Computed values

Cu3Au(111) on KCl(110) (rock salt structure); r2SCAN+rVV10 with HSE06 band edges; barrier height ΦBn 3.02 eV